Calculated properties

[ωB97M-V//ωB97X-D3(BJ)] gaseous GeCl3(NH3), name: amminetrichlorogermanium (remark: not checked against measurements): adiabatic electron affinity EA_ad (anion fragments into a weakly bound complex) = 3.62 eV
[B2GP-PLYP-D3(BJ)//ωB97X-D3(BJ)] gaseous Hf(NEtMe)3, name: tris(ethylmethylamido)hafnium (remark: not checked against measurements; more diffuse functions might bind the anion more): AEA = 0.14 eV, VDE of the anion = 0.24 eV
[CCSD(T)//ωB97X-D3(BJ)] gaseous HfCl(NH3), name: amminechlorohafnium (remark: not checked against measurements; a ground state's spin is unsure; more diffuse functions might bind the anion more): AEA = 0.26 eV, VDE of the anion = 0.25 eV
[ωB97M-V//ωB97X-D3(BJ)] gaseous SeHF, name: fluorohydridoselenium: AEA = 1.11 eV
[PBE0-D3(BJ)//ωB97X-D3(BJ)] gaseous SiH2Br2, name: dibromosilane (remark: not checked against measurements): AEA = 0.81 eV, VDE of the anion = 2.67 eV
[r2SCAN-D4//ωB97X-D3(BJ)] gaseous MnCl(CO)2, name: dicarbonylchloromanganese (remark: not checked against measurements; a ground state's spin is unsure): AEA = 2.06 eV, VDE of the anion = 2.45 eV
[PBE0-D3(BJ)//ωB97X-D3(BJ)] gaseous CH2=CF, name: 1-fluorovinyl radical (remark: this method's mean absolute error is over its lab check's limit): AEA = 1.30 eV
[B2GP-PLYP-D3(BJ)//ωB97X-D3(BJ)] gaseous HCl, name: hydrogen chloride (remark: not checked against measurements; the ion is at best metastable): adiabatic electron affinity EA_ad (anion fragments into a weakly bound complex) = -0.60 eV, vertical detachment energy (VDE) of the anion as a loosely bound fragment complex = 2.25 eV
[B2GP-PLYP-D3(BJ)//ωB97X-D3(BJ)] gaseous PH2(SMe), name: (methanethiolato)phosphine (remark: not checked against measurements; the ion is at best metastable): AEA = -0.20 eV, VDE of the anion = 1.14 eV
[PBE0-D3(BJ)//ωB97X-D3(BJ)] gaseous Ir(PH3), name: (phosphine)iridium (remark: not checked against measurements; a ground state's spin is unsure): AEA = 0.68 eV, VDE of the anion = 0.73 eV
[ωB97M-V//ωB97X-D3(BJ)] gaseous OsH3, name: osmium trihydride (remark: not checked against measurements; a ground state's spin is unsure): AEA = 1.19 eV, VDE of the anion = 1.96 eV
[ωB97M-V//ωB97X-D3(BJ)] gaseous AlMe2Cl, name: chlorodimethylaluminium (DMAC) (remark: not checked against measurements): AEA = 0.21 eV, VDE of the anion = 1.12 eV
[B2GP-PLYP-D3(BJ)//ωB97X-D3(BJ)] gaseous TaH2, name: tantalum dihydride (remark: not checked against measurements; a ground state's spin is unsure; spin-contaminated): AEA = 0.82 eV
[PBE0-D3(BJ)//ωB97X-D3(BJ)] gaseous SnMe3(GeH3), name: (germyl)trimethyltin (remark: not checked against measurements; the ion is at best metastable): AEA = -0.08 eV, VDE of the anion = 1.14 eV
[PBE0-D3(BJ)//ωB97X-D3(BJ)] gaseous GaHMe2, name: hydridodimethylgallium (remark: not checked against measurements; the ion is at best metastable): AEA = -0.03 eV, VDE of the anion = 0.68 eV
[B2GP-PLYP-D3(BJ)//ωB97X-D3(BJ)] gaseous Fe(PF3)3, name: tris(trifluorophosphine)iron (remark: not checked against measurements; spin-contaminated; a ground state's spin is unsure): AEA = 2.24 eV
[CCSD(T)//ωB97X-D3(BJ)] gaseous AsClBr, name: bromochloroarsenic (remark: not checked against measurements; a ground state's spin is unsure): AEA = 1.87 eV, VDE of the anion = 1.98 eV
[r2SCAN-D4//ωB97X-D3(BJ)] gaseous SiHF2, name: difluorosilyl radical (remark: this method's mean absolute error is over its lab check's limit): AEA = 1.52 eV
[B2GP-PLYP-D3(BJ)//ωB97X-D3(BJ)] gaseous GeEt3Cl, name: chlorotriethylgermane (remark: not checked against measurements; the ion is at best metastable; a dipole-bound anion wouldn't show in this basis): AEA = -0.40 eV
[CCSD(T)//ωB97X-D3(BJ)] gaseous GeF(NH2)3, name: triaminofluorogermane (remark: not checked against measurements; the ion is at best metastable): AEA = -0.54 eV, VDE of the anion = 1.64 eV
[PBE0-D3(BJ)//ωB97X-D3(BJ)] gaseous CHCl, name: chloromethylene (remark: this method's mean absolute error is over its lab check's limit; a ground state's spin is unsure): AEA = 1.35 eV
[B2GP-PLYP-D3(BJ)//ωB97X-D3(BJ)] gaseous ZnEt(OEt), name: ethoxo(ethyl)zinc (remark: not checked against measurements; the ion is at best metastable): AEA = -0.14 eV, VDE of the anion = 0.73 eV
[B2GP-PLYP-D3(BJ)//ωB97X-D3(BJ)] gaseous CH2FCN, name: fluoroacetonitrile (remark: not checked against measurements): AEA (highly stretched anion) = 0.03 eV, VDE (pronounced bond lengthening in the anion) = 2.76 eV
[ωB97M-V//ωB97X-D3(BJ)] gaseous Ge(NEtMe), name: (ethylmethylamido)germanium (remark: not checked against measurements; a ground state's spin is unsure): AEA = 0.27 eV